{"compound": "dried a-SiO₂ with strained, exposed Si sites and 1.4 free OH/nm²", "system": "tricarbonyl(trimethylenemethane)ruthenium adsorbed on a full inhibitor layer of (dimethylamino)trimethylsilane (bound by SiMe3(NMe2) → SiC3H9* + C2H6N*; 0.7 per nm²), 1.45 nm² periodic slab, gas held at 10 Pa", "method": "transition-state theory on r²SCAN+rVV10", "remark": "not checked against measurements; one patch of a glass that a learned potential made; the slab has a lower form; with estimated vibrations", "log10 of the equilibrium fractional coverage by the intact molecule at 250 °C, ignoring reactions": -7.3}
{"compound": "Co native oxide surface model: wurtzite CoO(0001), 5.7 OH/nm², all bridging", "system": "tetrakis(dimethylamido)hafnium adsorbed on a full inhibitor layer of (dimethylamino)trimethylsilane (bound by SiMe3(NMe2) + H* → SiC3H9* + C2H7N; 2.8 per nm²), 1.40 nm² periodic slab, gas held at 10 Pa", "method": "transition-state theory on rev-vdW-DF2//r²SCAN+rVV10", "remark": "not checked against measurements; this method nearly closes the oxide's gap; with estimated vibrations", "log10 of the equilibrium fractional coverage by the intact molecule at 250 °C, ignoring reactions": -11.1}
{"compound": "clean W(110)", "system": "H2O adsorbed on a full inhibitor layer of 1-hexyne (bound by BuCCH → C6H9* + ½ H2; 5.4 per nm²), 1.48 nm² periodic slab, gas held at 10 Pa", "method": "transition-state theory on rev-vdW-DF2//r²SCAN+rVV10", "remark": "r2SCAN+rVV10 missed its lab check on layers' densities and losses", "log10 of the equilibrium fractional coverage by the intact molecule at 250 °C, ignoring reactions": -8.0}
{"compound": "Mo(110), with half a layer of O in threefold hollows (2×1)", "system": "MoO2Cl2 adsorbed on a full inhibitor layer of aniline (bound by aniline → C6H6N* + ½ H2; 3.9 per nm²), less one molecule per cell,, 1.82 nm² cell, gas at 10 Pa", "method": "transition-state theory on rev-vdW-DF2//r²SCAN+rVV10", "remark": "not checked against measurements; with estimated vibrations", "log10 of the equilibrium fractional coverage by the intact molecule at 400 °C, ignoring reactions": -2.2}
{"compound": "bare cubic-phase TaN(100) with a distortion", "system": "HfCl4 adsorbed on a full inhibitor layer of 3-hexyne (bound by hexyne → C6H9* + ½ H2; 3.2 per nm²), 1.54 nm² periodic slab, gas held at 10 Pa", "method": "transition-state theory on optB88-vdW//r²SCAN+rVV10", "remark": "not checked against measurements; its electronic state is in doubt; the ideal slab's distortion is peculiar to this cell; with estimated vibrations", "log10 of the equilibrium fractional coverage by the intact molecule at 250 °C, ignoring reactions": -7.7}
{"compound": "Si(100)-(2×1), with one Cl on each dimer atom", "system": "(1-ethyl-1,4-cyclohexadiene)(ethylbenzene)ruthenium adsorbed, 1.18 nm² cell, gas at 10 Pa", "method": "transition-state theory on rev-vdW-DF2//r²SCAN+rVV10", "remark": "not checked against measurements; an electron probably moves on adsorption; crowded by its periodic images", "log10 of the equilibrium fractional coverage by the intact molecule at 250 °C, ignoring reactions": -8.4}
{"compound": "amorphous HfO2 with 6.7 F per nm²", "system": "tricarbonyl(trimethylenemethane)ruthenium adsorbed, 1.19 nm² cell, gas at 10 Pa", "method": "transition-state theory on HSE06-D3(BJ)//r²SCAN+rVV10", "remark": "not checked against measurements; one patch of a glass that a learned potential made; the slab has a lower form", "log10 of the equilibrium fractional coverage by the intact molecule at 250 °C, ignoring reactions": -3.6}
{"compound": "clean TiN(100)", "system": "Mo(CO)6 adsorbed on a full inhibitor layer of isopropanol (bound by iPrOH → C3H7O* + ½ H2; 5.0 per nm²), less one molecule per cell,, 1.78 nm² periodic slab, gas held at 10 Pa", "method": "transition-state theory on optB88-vdW//r²SCAN+rVV10", "remark": "not checked against measurements; with estimated vibrations", "log10 of the equilibrium fractional coverage by the intact molecule at 250 °C, ignoring reactions": -10.9}
{"compound": "clean Co(0001)", "system": "Co(CO)3(NO) adsorbed, 0.84 nm² periodic slab, gas held at 10 Pa", "method": "transition-state theory on r²SCAN+rVV10", "log10 of the equilibrium fractional coverage by the intact molecule at 250 °C, ignoring reactions": 0.0}
{"compound": "clean Ru(0001)", "system": "tetrakis(dimethylamido)hafnium adsorbed on a full inhibitor layer of diethyl disulfide (bound by Et2S2 → 2 C2H5S*; 2.5 per nm²), less one molecule per cell,, 1.57 nm² periodic slab, gas held at 10 Pa", "method": "transition-state theory on optB88-vdW//r²SCAN+rVV10", "remark": "not checked against measurements; with estimated vibrations", "log10 of the equilibrium fractional coverage by the intact molecule at 250 °C, ignoring reactions": -7.6}
{"compound": "amorphous MoO₃ slab with a surface OH density of 4.1 per nm², modeling the native oxide on molybdenum", "system": "H2O adsorbed on a full inhibitor layer of butanethiol (bound by BuSH + OH* → C4H9S* + H2O; 4.1 per nm²), 1.46 nm² periodic slab, gas held at 10 Pa", "method": "transition-state theory on optB88-vdW//r²SCAN+rVV10", "remark": "r2SCAN+rVV10 missed its lab check on layers' densities and losses; one patch of a glass that a learned potential made", "log10 of the equilibrium fractional coverage by the intact molecule at 250 °C, ignoring reactions": -7.7}
{"compound": "clean Cu(110)", "system": "HfCl4 adsorbed on a full inhibitor layer of butanethiol (bound by BuSH → C4H9S* + ½ H2; 5.6 per nm²), 1.08 nm² periodic slab, gas held at 10 Pa", "method": "transition-state theory on r²SCAN+rVV10", "remark": "not checked against measurements; with estimated vibrations", "log10 of the equilibrium fractional coverage by the intact molecule at 250 °C, ignoring reactions": -10.3}